DFT results

We ran rev-vdW-DF2 on Al(CH3)Br adsorbed on Mo(321) (remark: some starts fell apart, so it may be short-lived) and found that its shortest adsorbate-to-substrate Al–Mo bond distance is 2.55 Å, its shortest adsorbate-to-substrate Br–Mo bond distance is 2.89 Å, its shortest adsorbate-to-substrate C–Mo bond distance is 2.44 Å, its length of the Al–Br bond in the adsorbed state is 2.47 Å, its length of the Al–C bond in the adsorbed state is 2.19 Å and its longest C–H bond in the adsorbed species is 1.13 Å.